Simulation summary

When orthorhombic SrPbZr₂O₆ (Pmm2, #25) (at the lattice parameters of CaPbZr₂O₆) is calculated with DFT (PBE), the mean nearest-neighbour distance is 2.143 Å and the average Sr-site bond length (4 nearest neighbors) is 2.673 Å. We ran DFT (PBEsol) on CdZnTe2 (P-4m2) (-1.5% uniaxial strain along [100], other dimensions held) and found that its mean nearest-neighbour distance is 2.669 Å, its d_min(Cd–first shell) is 2.781 Å and its distance from Cd to its farthest first-shell neighbor is 2.784 Å. We ran DFT (PBE) on orthorhombic Ge₂N₂O (Imm2, #44) (uniaxially strained by +3% along [010], zero transverse strain) and found that its mean nearest-neighbour distance is 1.815 Å, its d_min(Ge–first shell) is 1.792 Å and its distance from Ge to its farthest first-shell neighbor is 1.875 Å. When a freestanding sheet of NiO (-1.6% in-plane uniaxial strain perpendicular to the shortest lattice vector) is calculated with DFT (PBE), the mean nearest-neighbour distance is 1.911 Å, the z_max − z_min of the atomic positions is 0.000 Å, the d_min(O–first shell) is 1.911 Å, the distance from O to its farthest first-shell neighbor is 1.911 Å and the in-plane lateral strain is 0.830 %. We ran DFT (PBEsol) on cubic K3Sb (Fm-3m) (on the lattice of K3Bi) and found that its mean nearest-neighbour distance is 3.696 Å and its average Sb-site bond length (8 nearest neighbors) is 3.696 Å. When orthorhombic WMo₂VS₈ (Pmm2, #25) (-2.25% biaxial strain in (100), no Poisson relaxation) is calculated with PBE+D3(BJ), the mean nearest-neighbour distance is 2.361 Å, the d_min(S–first shell) is 2.333 Å and the distance from S to its farthest first-shell neighbor is 2.399 Å. When orthorhombic Sc₃B₅N₈ (Imm2, #44) (at the lattice parameters of Al₃B₅N₈) is calculated with PBE+D3(BJ), the mean nearest-neighbour distance is 1.589 Å and the average Sc-site bond length (3 nearest neighbors) is 1.967 Å. We ran r2SCAN+rVV10 on trigonal Hf₄S₂Se₃Te₃ (P3m1, #156) (at the lattice parameters of Ti₄S₂Se₃Te₃) and found that its mean nearest-neighbour distance is 2.650 Å and its mean first-shell distance at the Hf site is 2.667 Å. We ran DFT (PBEsol) on trigonal Li₂SnN₂ (P-3m1, #164) (strained +1.12% in shear between [0001] and [1-100]) and found that its mean nearest-neighbour distance is 2.088 Å, its d_min(Sn–first shell) is 2.245 Å and its distance from Sn to its farthest first-shell neighbor is 2.257 Å. When a freestanding sheet of In₂Te₃ (at the lattice parameters of Sb₂Te₃) is calculated with DFT (r2SCAN), the mean nearest-neighbour distance is 2.941 Å, the z_max − z_min of the atomic positions is 6.936 Å and the average In-site bond length (6 nearest neighbors) is 3.032 Å. When tetragonal VFe₂Co (P4/mmm, #123) (uniaxially strained by +1.5% along [100], zero transverse strain) is calculated with DFT (PBEsol) (remark: doubtful), the mean nearest-neighbour distance is 2.451 Å, the d_min(Co–first shell) is 2.453 Å and the distance from Co to its farthest first-shell neighbor is 2.906 Å. We ran r2SCAN+D3(BJ) on monoclinic Zr₄SSe₇ (Pm, #6) (at the lattice parameters of Sn₄SSe₇) and found that its mean nearest-neighbour distance is 2.665 Å and its average Zr-site bond length (6 nearest neighbors) is 2.682 Å. When tetragonal CdFe₂O₄ (I4₁/amd, #141) (strained +4.5% in shear between [110] and [001]) is calculated with DFT (r2SCAN), the mean nearest-neighbour distance is 2.046 Å, the d_min(O–first shell) is 2.024 Å and the distance from O to its farthest first-shell neighbor is 2.162 Å. When zincblende InP (uniaxially strained by -2.25% along [110], zero transverse strain) is calculated with DFT (PBEsol), the mean nearest-neighbour distance is 2.522 Å, the d_min(P–first shell) is 2.522 Å and the distance from P to its farthest first-shell neighbor is 2.532 Å. We ran DFT (PBEsol) on Mn2TeSe (R-3m) (+4.5% shear strain between [11-20] and [0001]) and found that its mean nearest-neighbour distance is 2.631 Å, its d_min(Se–first shell) is 2.580 Å and its distance from Se to its farthest first-shell neighbor is 2.680 Å. When monoclinic FeCo₂NiB₂ (Cm, #8) (strained +3.6% in shear between [010] and [100]) is calculated with DFT (PBEsol), the mean nearest-neighbour distance is 2.084 Å, the d_min(B–first shell) is 2.067 Å and the distance from B to its farthest first-shell neighbor is 2.148 Å. When tetragonal Ba₂TiNbO₆ (P4/mmm, #123) (+2% biaxial strain in (001), no Poisson relaxation) is calculated with DFT (PBE), the mean nearest-neighbour distance is 2.215 Å, the d_min(Nb–first shell) is 2.031 Å and the distance from Nb to its farthest first-shell neighbor is 2.079 Å. When a sheet of MoS2 (+0.5% biaxial strain in its plane) is calculated with DFT (PBEsol), the mean nearest-neighbour distance is 2.395 Å, the z_max − z_min of the atomic positions is 3.108 Å, the d_min(S–first shell) is 2.395 Å and the distance from S to its farthest first-shell neighbor is 2.395 Å. We ran DFT (PBEsol) on orthorhombic Pb₂TiSnO₆ (Amm2, #38) (strained +1.2% in shear between [010] and [001]) (remark: doubtful: the cells may differ in a second way, such as a distortion that only some of them made, so their differences needn't come from the stated change) and found that its mean nearest-neighbour distance is 2.046 Å, its d_min(O–first shell) is 1.797 Å and its distance from O to its farthest first-shell neighbor is 2.276 Å. When L12 Ni3Fe (Pm-3m) (+2.4% biaxial strain in the (110) plane, other dimensions held) is calculated with DFT (PBEsol), the mean nearest-neighbour distance is 2.465 Å, the d_min(Fe–first shell) is 2.465 Å and the distance from Fe to its farthest first-shell neighbor is 2.525 Å. When a freestanding sheet of BiSb₃S₆ (ε_biax = +0.8% in plane) is calculated with DFT (LDA), the mean nearest-neighbour distance is 2.636 Å, the z_max − z_min of the atomic positions is 6.432 Å and the distance from S to its farthest first-shell neighbor is 2.995 Å. When trigonal InGa₅N₆ (P3m1, #156) (+3% biaxial strain in (0001), no Poisson relaxation) is calculated with DFT (r2SCAN), the mean nearest-neighbour distance is 1.985 Å, the d_min(In–first shell) is 2.106 Å and the distance from In to its farthest first-shell neighbor is 2.211 Å. When orthorhombic MnPtPdNi (Pmmm, #47) (strained +1.8% in shear between [001] and [100]) is calculated with DFT (PBEsol), the mean nearest-neighbour distance is 2.620 Å, the d_min(Pd–first shell) is 2.620 Å and the distance from Pd to its farthest first-shell neighbor is 2.690 Å. We ran PBE+D3(BJ) on W2MoReS8 (P-6m2) (+4.5% shear strain between [1-100] and [0001]) and found that its mean nearest-neighbour distance is 2.400 Å, its d_min(W–first shell) is 2.405 Å and its distance from W to its farthest first-shell neighbor is 2.411 Å. We ran DFT (PBE) on orthorhombic Ba₂ZrPbO₆ (Pmmm, #47) (at the lattice parameters of Ba₂ZrTiO₆) and found that its mean nearest-neighbour distance is 2.230 Å and its average Pb-site bond length (5 nearest neighbors) is 2.087 Å. We ran DFT (PBE) on a freestanding sheet of MnGa₂S₄ (ε_biax = +1.5% in plane) and found that its mean nearest-neighbour distance is 2.359 Å, its z_max − z_min of the atomic positions is 9.079 Å, its d_min(Mn–first shell) is 2.325 Å and its distance from Mn to its farthest first-shell neighbor is 2.435 Å. When cubic SnSe (Fm-3m, #225) (at the lattice parameters of GeSe) is calculated with DFT (PBE), the mean nearest-neighbour distance is 2.827 Å and the average Sn-site bond length (6 nearest neighbors) is 2.827 Å. When tetragonal AgCuIn (I4mm, #107) (uniaxially strained by +1% along [001], zero transverse strain) is calculated with DFT (r2SCAN), the mean nearest-neighbour distance is 2.737 Å, the d_min(In–first shell) is 2.780 Å and the distance from In to its farthest first-shell neighbor is 3.279 Å. We ran DFT (PBE) on trigonal Hg₂ZnS₂Se (P3m1, #156) (uniaxially strained by -3% along [1-100], zero transverse strain) and found that its mean nearest-neighbour distance is 2.482 Å, its d_min(S–first shell) is 2.424 Å and its distance from S to its farthest first-shell neighbor is 2.567 Å. When a freestanding sheet of GeBi₂Te₄ (ε_biax = +0.8% in plane) is calculated with DFT (PBEsol), the mean nearest-neighbour distance is 3.007 Å, the z_max − z_min of the atomic positions is 11.03 Å, the d_min(Bi–first shell) is 3.033 Å and the distance from Bi to its farthest first-shell neighbor is 3.227 Å. We ran DFT (LDA) on cubic ZnIn₂S₄ (Fd-3m, #227) (uniaxially strained by +1.6% along [111], zero transverse strain) and found that its mean nearest-neighbour distance is 2.423 Å, its d_min(S–first shell) is 2.349 Å and its distance from S to its farthest first-shell neighbor is 2.599 Å. When monoclinic Sn₂GeSi₃N₈ (Pm, #6) (+2.25% biaxial strain in (001), no Poisson relaxation) is calculated with DFT (PBEsol), the mean nearest-neighbour distance is 1.815 Å, the d_min(Ge–first shell) is 1.818 Å and the distance from Ge to its farthest first-shell neighbor is 1.840 Å.